[r2SCAN+D3(BJ)-ATM] Zr3TaSe8 [C2/m], sheet, 2 layers: density of states within about 0.2 eV of the Fermi energy = 0.305 states/eV per atom
[r2SCAN+rVV10] MgSnAt4 [C2/m], sheet, 1 layer: ionization potential = 5.38 eV
[HSE06] Li2Sc2Ti3RuO12 [No. 1]: largest atomic spin magnetic moment = 1.554 μB
[r²SCAN] Sc6Te3SeS2 [C2/m]: length of lattice vector a = 6.787 Å, cell length b = 11.77 Å, unit-cell parameter c = 6.930 Å, cell angle beta (conventional cell) = 109.0 deg
[PBEsol+SOC] BaSrFe2O6 [No. 123], neutral vacant strontium site, 40 atoms/cell: density of states within about 0.4 eV of the Fermi energy = 0.365 states/eV per atom, net spin magnetization integrated over the cell = 29.04 μB, largest atomic spin magnetic moment = 2.843 μB, largest single-atom μ_orb (magnitude) = 0.018 μB
[OFR2] Ta3WC3 [No. 160], neutral native tungsten interstitial, 28 atoms/cell: density of states within about 0.4 eV of the Fermi energy = 0.389 states/eV per atom
[HSEsol] AgHgSI(010) [No. 19], d_slab = 7.6 Å: ionization potential = 6.54 eV
[r²SCAN] Ti5Rh4Pt(110) [No. 123], d_slab = 8.2 Å: surface energy σ = 2.06 J m⁻²
[SG4] La4PtZn3 [P4/mmm], neutral Pt vacancy, 32-atom cell, from the pure elements (remark: doubtful: it includes the strain energy of another functional's geometry): defect formation energy = 2.20 eV
[GGA-PBEsol] LaRhGa [P4/nmm], Zn substituting for Ga, 1 in 8: density of states within about 0.4 eV of the Fermi energy = 0.718 states/eV per atom
[GGA-PBEsol] Y2CS [No. 166], neutral interstitial copper atom, pure-element reservoirs, 28-atom supercell: defect formation energy = 2.03 eV
[r2SCAN+SOC] antiperovskite Ti3AlC, titanium-site zinc, 1 out of 24: density of states within about 0.4 eV of the Fermi energy = 0.616 states/eV per atom